Computed values

Task: estimate the rev-vdW-DF2 result for the band of the bend of OH bonded to Ru and Si (one mode per cell) at the reacting site after the step O-Ru(C5H5)* + HCOOH → O-Ru(O2CH)* + CpH (earlier: RuCp2 binds at O-H and loses Cp as CpH) on α-cristobalite SiO2(101) with 4.9 single silanols per nm² (1.6 nm² cell) (remark: not checked against measurements; the product may have lower forms).
Answer: surface-normal component of the infrared intensity per cell 37 km/mol